DFT results

Task: estimate the MS-B86bl result for BC2Zn2 [I4/mmm].
Answer: calculated band gap 0.0 eV

Q: What does PBEsol0 give for Fe2O6Sr [P-31m] (remark: not the ground state)?
A: The calculated band gap is 3.1 eV.

Task: estimate the r2SCAN result for Ga2GeO4 [Ama2].
Answer: mean electron effective mass 1.04 m_e

Task: estimate the HSE06+BSE result for BaBiO6Sb [P312].
Answer: binding energy of the lowest direct exciton 0.847 eV and energy of the lowest bright exciton 2.812 eV

Q: What does r²SCAN+D3(BJ) give for HfSSe [P3m1] (at p = 8 GPa)?
A: The lattice constant a is 3.579 Å, the lattice constant c is 22.23 Å, the density is 7.799 g/cm³, the mean distance to the nearest neighbour is 2.549 Å, the shortest distance from S to its first shell of neighbours is 2.497 Å and the longest distance from S to its first shell of neighbours is 2.511 Å.

Task: estimate the optB86b-vdW result for AlHf2Ni [Pmm2].
Answer: volume 17 Å³/atom

Task: estimate the PBEsol result for CdAs2 [P-3m1].
Answer: density of states within about 0.4 eV of the Fermi level 0.367 states/eV per atom

Task: estimate the r2SCAN result for AlIn4N3Sb2 [Imm2] (remark: without LO-TO splitting).
Answer: highest zone-center phonon frequency 626 cm-1